Cs2TcI2Br4 in I4/mmm by r²SCAN+rVV10 -> mean spins with what they induce (Tc) 3 μB
LiFeP2O7 (lithium iron(III) diphosphate) in P21, monoclinic by r²SCAN+U -> mean spins with what they induce (Fe) 5 μB
AgPb(CO3)2 in C2/c, monoclinic by DFT-r2SCAN -> mean spins with what they induce (Ag) 0.90 μB
HfCoGe in Pnma, orthorhombic by DFT-r2SCAN -> mean spins with what they induce (Co) 0.92 μB
Cs3MnI5 in I4/mcm by r²SCAN+U+rVV10 -> mean spins with what they induce (Mn) 5 μB
YCoGeH in P4/nmm, tetragonal by DFT-r2SCAN (remark: With all its spins parallel, the crystal lies 8.0 meV per spin above this order in r2SCAN, which is far less than in the model. So its spins don't follow the model, and none of these values can be relied on) -> mean spins with what they induce (Co) 0.64 μB
RbInVCl6 in P-31c, trigonal by r²SCAN+U+rVV10 -> mean spins with what they induce (V) 3 μB
HgFeF6 in P-1 by r²SCAN+U -> mean spins with what they induce (Fe) 4 μB
Ba2NiCl6 in P21/c, monoclinic by r²SCAN+U+rVV10 -> mean spins with what they induce (Ni) 2 μB
TiNb2In2 in R-3m, rhombohedral by DFT-r2SCAN -> mean spins with what they induce (Ti) 0.52 μB
NbCoIrZn in F-43m by DFT-r2SCAN -> mean spins with what they induce (Co) 1.29 μB
K2NaVOF5 in I4mm, tetragonal by r²SCAN+U -> mean spins with what they induce (V) 1 μB
CsCo2F6 in I41/amd, tetragonal by DFT-r2SCAN -> mean spins with what they induce (Co) 3.42 μB
MgCoMnO4 in P2/m, monoclinic by r²SCAN+U -> mean spins with what they induce (Co) 3 μB, mean spins with what they induce (Mn) 3 μB
W5Mn in Cmmm, orthorhombic by DFT-r2SCAN -> mean spins with what they induce (Mn) 2.08 μB
Zr3Mn2Au in P4/mmm, tetragonal by DFT-r2SCAN -> mean spins with what they induce (Mn) 2.35 μB
Ra2CoNbO6 in I4/mmm, tetragonal by r²SCAN+U -> mean spins with what they induce (Co) 4 μB
Rb2MnCl6 in Fm-3m, cubic by r²SCAN+U+rVV10 -> mean spins with what they induce (Mn) 3 μB
Sr2CrSnO6 in C2/m, monoclinic by r²SCAN+U -> mean spins with what they induce (Cr) 2 μB
Rb3MnBr7 in P4/mbm, tetragonal by r²SCAN+U+rVV10 -> mean spins with what they induce (Mn) 3 μB
LaMg2CrN4 in Pmn21 by DFT-r2SCAN -> mean spins with what they induce (Cr) 1 μB
Cs5IrO6 in C2/m, monoclinic by DFT-r2SCAN -> mean spins with what they induce (Ir) 1.98 μB
AgCrZrS4 in Cm by DFT-r2SCAN -> mean spins with what they induce (Cr) 3 μB
La2CoRuO8 in P-1, triclinic by r²SCAN+U -> mean spins with what they induce (Co) 2 μB, mean spins with what they induce (Ru) 1 μB
ScTiRh in P4/nmm, tetragonal by DFT-r2SCAN -> mean spins with what they induce (Sc) 0.65 μB
Mn7CrO16 in P2/m, monoclinic by r²SCAN+U -> mean spins with what they induce (Cr) 2 μB
AgV(SO4)2 in R-3 by r²SCAN+U -> mean spins with what they induce (V) 2 μB
NaPbCrCl6 in P-31c, trigonal by r²SCAN+U+rVV10 -> mean spins with what they induce (Cr) 3 μB
Li2FeTiO4 in Cc, monoclinic by DFT-r2SCAN -> mean spins with what they induce (Fe) 3.88 μB
VGe2 (vanadium digermanide) in P6222, hexagonal by DFT-r2SCAN -> mean spins with what they induce (V) 0.39 μB
Pb3EuCl8 in R-3m by r²SCAN+U -> mean spins with what they induce (Eu) 6.97 μB
SrCaMnNbO6 in I-4m2, tetragonal by r²SCAN+U (remark: Some of its fitted couplings may be false, so none of these values can be relied on) -> mean spins with what they induce (Mn) 4 μB